{"formula": "c-Si", "case": "Pt–C complex (Pt_Si–C_i), charge -1, spin 1/2, about Cs symmetry, nucleus: Si with 4 Si at 2.34 to 2.36 Å, 3.24 Å from the atom with the most spin, mean of 2 alike", "xc": "HSE06", "remark": "the isotropic part lacks core polarization", "²⁹Si isotropic hf coupling (A_xx + A_yy + A_zz)/3 [MHz]": -38.8, "axial component b of the ²⁹Si hyperfine tensor (A∥ = a + 2b) [MHz]": -3.98}